Computed values

- KLiZn2As2 [P-3m1]: r²SCAN+rVV10 shear modulus 27 GPa, Young's modulus 68 GPa
- Mn₅Pt₇ [No. 47]: r2SCAN meta-GGA shear modulus 81 GPa, Young's modulus 211 GPa
- Si₁₂BC₁₁ [No. 156]: r2SCAN meta-GGA shear modulus 157 GPa, Young's modulus 380 GPa
- Ti4C3S [P63/mmc]: r2SCAN meta-GGA shear modulus 166 GPa, Young's modulus 398 GPa
- orthorhombic ZnGeN2 [Pna21]: r²SCAN+rVV10 shear modulus 103 GPa, Young's modulus 262 GPa
- Ta3Be2GaC [F-43m]: r2SCAN meta-GGA shear modulus 149 GPa, Young's modulus 358 GPa
- KNiO₂ [No. 12]: r²SCAN+U shear modulus 20 GPa, Young's modulus 51 GPa
- HfTiO₄ [No. 29]: r2SCAN meta-GGA shear modulus 88 GPa, Young's modulus 228 GPa